DFT results

HSE06 gives Hf2Ti3Sn5O15 [Pmm2] a theoretical energy band gap of 2.30 eV.

HSE06 gives IrBe₄Cd₃Sn₈P₁₆ [I4̄, no. 82] a theoretical energy band gap of 0.47 eV.

In the lab, K2Ag2GeSe4 (orthorhombic) shows a band gap of 2.0 eV. HSE06 predicts that K₂Ag₂GeSe₄ [Fddd, no. 70] has a theoretical energy band gap of 2.03 eV.

In experiments on MgSe (F-43m), the band gap is 4.05 eV (zinc blende, 300 K). HSE06 predicts that zinc-blende magnesium selenide [F4̄3m, no. 216] has a theoretical energy band gap of 3.60 eV.

r2SCAN predicts that SrAu11Tl [C2/m] has a theoretical energy band gap of 0.00 eV.

HSE06 gives double perovskite Ba₂CaTeO₆ a theoretical energy band gap of 5.35 eV.

HSE06 predicts that Hg₃In₂Se₆ [R3, no. 146] has a theoretical energy band gap of 0.95 eV.

Experiment gives Hg2Nb2O7 (Fd-3m) a band gap of 1.8 eV (n-type electrode). r2SCAN+rVV10 predicts that Hg₂Nb₂O₇ [Fd3̄m, no. 227] has a theoretical energy band gap of 1.03 eV.

PBE0 gives Sc₇In₈NbF₄₈ [R3̄, no. 148] a theoretical energy band gap of 3.01 eV.

HSE06+D3 gives InAlSb2 [P-4m2] a theoretical energy band gap of 1.38 eV.

r2SCAN gives TcPt₂ [Immm, no. 71] a theoretical energy band gap of 0.00 eV.

DD-r2SCANH with spin-orbit coupling gives Y₂O₂(O₂) [C2/m, no. 12] a theoretical energy band gap of 6.92 eV.

HSE06 gives CaSe₂O₆ [P2₁/c, no. 14] a theoretical energy band gap of 5.23 eV.

Experiment gives HfO2 (phase not stated) a band gap of 5.6 eV (approximate, gate dielectric). DD-r2SCANH with spin-orbit coupling predicts that cotunnite HfO2 [Pnma] has a theoretical energy band gap of 5.52 eV.

DD-RSH-CAM with spin-orbit coupling gives HfWO₄ [P1̄, no. 2] a theoretical energy band gap of 1.84 eV.

HSE06 gives CaMg2As2 [P-3m1] a theoretical energy band gap of 1.90 eV.

r2SCAN+rVV10 gives Ba2Sc2O5 [Ima2] a theoretical energy band gap of 3.09 eV.

r2SCAN gives Fe3Sn [Pm-3m] a theoretical energy band gap of 0.00 eV.

HSE06 gives perovskite gadolinium scandium oxide a theoretical energy band gap of 6.18 eV.

r2SCAN gives Mo₃Zn₃B [Fd3̄m, no. 227] a theoretical energy band gap of 0.00 eV.

HSE06 predicts that Be26PdSe27 [F-43m] has a theoretical energy band gap of 0.00 eV.

r2SCAN predicts that Rh₂HfIn [I4/mmm, no. 139] has a theoretical energy band gap of 0.00 eV.

QSGW predicts that Mg₄Se₃S [R3m, no. 160] has a theoretical energy band gap of 5.39 eV.

HSE06 gives Nb₇SbSi₈O₃₂ [I4̄2m, no. 121] a theoretical energy band gap of 1.27 eV.